Computed values

| Compound | Space group | Method | Volume [Å³/atom] |
|---|---|---|---|
| Rb2Co3Ga13 | Cmcm, No. 63 | r2SCAN+rVV10 | 18.8 |
| TlBa6Lu2Ta3O18 | I4/m | HSEsol | 14.4 |